Simulation summary

Crystal; Symmetry; Theory; Electronic density of states near the Fermi level (within about 0.2 eV) [states/eV per atom]
Ba2AgO3; Immm; GAM; 0.138
TaNb6Pd; Pm-3; BEEF-vdW; 1.445